Formula; Case; Theory; Remark; Result
amorphous HfO₂ with 6.7 F atoms/nm²; O atom (bonded to C, and to Hf of the surface) of intact adsorbed acetic acid, θ = 0.84 nm⁻²; PBEsol ΔSCF on r²SCAN+rVV10 geometries; "its lab check passed, but had no case like this; one small patch, and a learned potential made the glass; the surface is metastable, as it has a lower form; at best metastable, as a reacted form is lower; a bond of the surface opens"; "EB(O 1s) (adsorbate-free surface E_vac = 0, calibrated to one experimental line) 538.77 eV; O 1s core-level shift with respect to the substrate line 3.00 eV"
clean wurtzite ZnO(101̄0); "surface O atom (bonded to H and 3 Zn; level with the adsorbate-free surface's top heavy atom) beside reacted hexafluoroacetylacetone (enol) (split into C5HF6O2 (on Zn) and H (on O)), θ = 0.75 nm⁻²"; r²SCAN ΔSCF on r²SCAN+rVV10 geometries; "its lab check passed, but had no case like this; other products may be lower"; "EB(O 1s) (adsorbate-free surface E_vac = 0, calibrated to one experimental line) 537.71 eV; O 1s core-level shift with respect to the substrate line 2.25 eV; initial-state term of ΔEB(O 1s) relative to the substrate line 1.14 eV; ΔBE_final(O 1s) vs. substrate peak 1.11 eV"
α-cristobalite SiO₂(101) slab with single (Q3) silanols at a coverage of 4.9 nm⁻²; "surface O atom (bonded to H and Si, and to Hf of the adsorbate; donating an H bond to O; level with the adsorbate-free surface's top heavy atom) beside the adsorbed product of the step O-HfCl3* + H → O-HfCl2* + HCl (earlier: HfCl4 binds at O-H and loses Cl as HCl), θ = 0.61 nm⁻²"; HSE06 ΔSCF on r²SCAN+rVV10 geometries; "its lab check passed, but had no case like this; the product may have lower forms"; "EB(O 1s) (adsorbate-free surface E_vac = 0, calibrated to one experimental line) 539.42 eV; O 1s core-level shift with respect to the substrate line 1.47 eV"
OH-terminated anatase TiO₂(001) (4.7 terminal OH nm⁻²); "surface O atom (bonded to Ti, and to Ti of the adsorbate; 0.1 Å above the adsorbate-free surface's top heavy atom; one of 2 alike) beside the adsorbed product of the step (O)2Ti(NMe2)2* + H2O → (O)2Ti(NMe2)(OH)* + HNMe2 (earlier: Ti(NMe2)4 binds at O-H and loses NMe2 as HNMe2, then the grafted group loses NMe2 as HNMe2 to another O-H), θ = 0.78 nm⁻²"; PBEsol ΔSCF on r²SCAN+rVV10 geometries; "its lab check passed, but had no case like this; the real surface's full reconstruction is left out; one NMe2 had taken a further hydrogen beforehand, which the equation doesn't show; the product may have lower forms"; "EB(O 1s) (adsorbate-free surface E_vac = 0, calibrated to one experimental line) 536.27 eV; O 1s core-level shift with respect to the substrate line 0.59 eV"
bare amorphous Al2O3; "O atom (in C2H3O2; bonded to C; accepting an H bond from O) of reacted acetic acid (split into C2H3O2 (on Al) and H (on O)), coverage 0.90 per nm²"; PBEsol ΔSCF on r²SCAN+rVV10 geometries; "one small patch, and a learned potential made the glass; other products may be lower"; "EB(O 1s) (adsorbate-free surface E_vac = 0, calibrated to one experimental line) 537.63 eV; O 1s core-level shift with respect to the substrate line 0.75 eV"
pristine monoclinic ZrO₂(1̄11); "surface O atom (bonded to 3 Zr, and to Zr of the adsorbate; 0.3 Å below the adsorbate-free surface's top heavy atom) beside intact adsorbed ZrCp(NMe2)3, θ = 0.75 nm⁻²"; PBEsol ΔSCF on r²SCAN+rVV10 geometries; its lab check passed, but had no case like this; "EB(O 1s) (adsorbate-free surface E_vac = 0, calibrated to one experimental line) 535.55 eV; O 1s core-level shift with respect to the substrate line 0.21 eV"